- ordered Rb0.2Na0.8I (010) (space group C2/m), 4.6 Å film: r2SCAN electron affinity χ 1.64 eV
- SrCu2In5 (space group C2/m): HSE12 computed band gap 0.00 eV